First-principles data

Compound & Symmetry & Case & Method & Result \\
\hline
CePt2Si2 & P4/nmm & - & PBE & formation energy -1.09 eV/atom \\
AgTe3I & Pma2 & - & HSE06 & calculated minimum direct energy gap 1.48 eV \\
Ac2AlTiO6 & C2/m & - & r2SCAN+U & formation energy -3.62 eV/atom \\
Hg3MnS2F6 & P-3m1 & - & r2SCAN+U+rVV10 & formation energy -1.61 eV/atom \\
potassium trimolybdate & C2/c & - & G₀W₀@r2SCAN & calculated smallest vertical QP gap minus fundamental QP gap (G₀W₀ without e–h interaction) 0.00 eV \\
Lu3YAc4O12 & P-1 & - & r²SCAN & calculated minimum direct energy gap 4.76 eV \\
LiZr5Sb3 & P63/mcm & - & PBE & net magnetization 0.00 Bohr magnetons per atom \\
LiSc3C4 & Immm & - & r²SCAN & calculated density 3.38 g/cm3; energy above the convex hull of competing phases 13 meV per atom; E_coh 5.99 eV/atom; Fermi-level density of states 0.44 per eV per atom \\
HfMnSb2 & P-3m1 & transition: Curie & r2SCAN linear response, Monte Carlo & Curie temperature from linear-response exchange parameters 354 K \\
RbAuI2 & P6_222 & - & PBE & calculated density 2.58 g/cm3; E_coh 2.35 eV/atom \\
YIr2Ga3 & Cmmm & - & r²SCAN & atomic volume 17.1 Å³ per atom \\
ordered HfTaTe0.5Se0.5 & Pmma & - & PBE & formation energy -0.60 eV/atom \\